DFT results

compound, case, method, remark, O-Al bond length (min) [Å], d_max(O–Al) [Å], O(surface)-Al(adsorbate) bond distance [Å]
bare a-Al2O3, "surface O atom (bonded to 2 Al, and to Al of the adsorbate; 0.3 Å below the adsorbate-free surface's top heavy atom) beside intact adsorbed AlCl3, adsorbed at a surface density of 0.90 × 10¹⁴ per cm²", r2SCAN+rVV10, "one small patch, and a learned potential made the glass; partly dissociated, with a bond stretched by over 18%; a bond of the surface opens", 1.75, 1.89, 1.82